Calculated properties

Compound	Symmetry	Theory	Result
Co3Ni2CuS8	No. 160	HSE06	size of the largest magnetic moment inside any nickel atomic sphere 1.36 μ_B
In6ZrSc5	No. 71	r2SCAN	C11 129 GPa; C12 58.2 GPa; C13 37.4 GPa; C22 118 GPa; C23 58.3 GPa; C33 130 GPa
Zr2Rh	Cmcm	r2SCAN	magnetization 0.030 T; spin polarization at EF -10 %
CrRbF4	No. 15	r²SCAN+U	total magnetic moment per atom 0.00 μB/atom